First-principles data

ωB97X-D3(BJ) run on gaseous TiOBr, name: bromooxotitanium finished: Hirshfeld charge of the titanium atom = 0.73 e, Hirshfeld charge of the oxygen atom = -0.44 e, Hirshfeld charge of the bromine atom = -0.28 e, Hirshfeld Nα − Nβ for the Ti atom = 1.04, Hirshfeld Nα − Nβ for the O atom = -0.05, Hirshfeld Nα − Nβ for the Br atom = 0.01
rev-vdW-DF2//r2SCAN+rVV10 run on initially bare Ni(100), after adsorbing 4.2 N per nm², reaction NH3(g) → N(surface) + 3/2 H2(g), 0.96 nm² cell (remark: r2SCAN+rVV10 missed its lab check; its electronic state is in doubt) finished: ΔEr averaged over coverage from 0 to this value = -0.27 eV